| crystal | system | theory | result |
|---|---|---|---|
| [YF<sub>2</sub>(H<sub>2</sub>O)<sub>6</sub>]+ in water | dodecahedral, singlet | ωB97M-V/SMD//B3LYP-D4 with no outer waters | intrinsic atomic orbital charge on Y 1.43 e; mean intrinsic atomic orbital charge per F ligand -0.66 e; mean intrinsic atomic orbital charge per water ligand 0.15 e; intrinsic atomic orbital charge on the most positive H 0.430 e |
| [Y(H<sub>2</sub>O)<sub>8</sub>]³⁺ dissolved in water | square antiprismatic, singlet | ωB97M-V/SMD//B3LYP-D4 with no outer waters | intrinsic atomic orbital charge on Y 1.52 e; mean intrinsic atomic orbital charge per water ligand 0.18 e; intrinsic atomic orbital charge on the most positive H 0.436 e |
| aqueous [Y(C6H5O7)(H2O)5] | dodecahedral, singlet, ligand bound by 1 alcohol OH and 2 carboxyl O, protonated at coordinated alcohol O; ligand, in any protonation state: citrate | ωB97M-V/SMD//B3LYP-D4 with no outer waters | intrinsic atomic orbital charge on Y 1.42 e; intrinsic atomic orbital charge on the citrate ligand -2.23 e; mean intrinsic atomic orbital charge per water ligand 0.16 e; intrinsic atomic orbital charge on the most positive H 0.434 e |
| [Y(C<sub>2</sub>H<sub>5</sub>O<sub>7</sub>P<sub>2</sub>)(OH)(H<sub>2</sub>O)<sub>6</sub>]⁻(aq) | dodecahedral, singlet, ligand bound by 1 phosphoryl O, protonated at alcohol O and phosphoryl O; ligand, in any protonation state: 1-hydroxyethane-1,1-diphosphonate | ωB97M-V/SMD//B3LYP-D4 with no outer waters | intrinsic atomic orbital charge on Y 1.37 e; intrinsic atomic orbital charge on the 1-hydroxyethane-1,1-diphosphonate ligand -2.40 e; mean intrinsic atomic orbital charge per water ligand 0.10 e; intrinsic atomic orbital charge on the hydroxide ligand -0.59 e; intrinsic atomic orbital charge on the most positive H 0.427 e |